First-principles data

a-SiO₂ (4.1 OH/nm²), reaction O-H* + WF6 → O-WF5* + HF (first ligand exchange), 1.45 nm² surface cell
functional: HSE06-D3(BJ)//r2SCAN+rVV10 with a ωB97M-V cluster correction
remark: r2SCAN+rVV10 missed its lab check on barriers; one patch of a glass that a learned potential made
activation barrier (largest energy increase from a minimum to a saddle): 0.71 eV
E_TS relative to the separated reactants: 0.07 eV
reverse barrier, largest rise from a minimum to a saddle: 0.48 eV